Simulation summary

(100) La$_{2}$SrS$_{2}$F$_{4}$ surface [I4/mmm], 6.0 Å slab / HSE06 / electron affinity 2.59 eV
Al$_{4}$PtRu [R$\bar{3}$m] / BEEF-vdW (remark: doubtful: it includes the strain energy of another functional's geometry) / ΔE$_{f}$ -0.56 eV atom⁻¹
Ga3BN2P2 [P3m1], (11-20) surface, 6.7 Å film / r²SCAN+SOC / ionization potential (IP) 5.44 eV
(101) Ir$_{5}$MoV$_{4}$ surface [P4/mmm], 10.8 Å slab / SCAN+rVV10 / vacuum work function 4.55 eV
Cs2SnHg2Te4 [C2/m] / PBEsol / volume per atom 36.7 Å³ per atom
RuPtNi2 [P4/mmm], (110) surface, 11.2 Å film / PBEsol / γ$_{surf}$ 2.71 J m⁻²
Cu$_{2}$SiTe$_{4}$ [I$\bar{4}$2m], neutral Va$_{\mathrm{Cu}}$, 35-atom supercell / vdW-DF3-opt1 / density of states within about 0.4 eV of the Fermi energy 0.658 states/eV per atom
ZnAgCr$_{4}$S$_{8}$ [I$\bar{4}$m2] / vdW-DF-C09 / density of states within about 0.4 eV of the Fermi energy 0.347 states/eV per atom / spin polarization ratio near the Fermi energy 87.58 % / largest atomic spin magnetic moment 2.680 μ_B
GaZn$_{3}$Sr [I4mm], neutral Va$_{\mathrm{Ga}}$, 25-atom supercell / r2SCAN / density of states within about 0.4 eV of the Fermi energy 0.420 states/eV per atom
orthorhombic indium(II) sulfide [Pnnm] / HSE06 / computed VBM–CBM gap 1.64 eV; vs lab value: band gap = 2.07 eV (β, orthorhombic, indirect)
(100) BiCuO$_{3}$ surface [Pnma], 9.9 Å slab / HISS / computed VBM–CBM gap 0.00 eV
(110) Rh$_{2}$TaHf$_{3}$ surface [P4/mmm], 4.6 Å slab / HSE06 / density of states within about 0.2 eV of the Fermi energy 0.654 states/eV per atom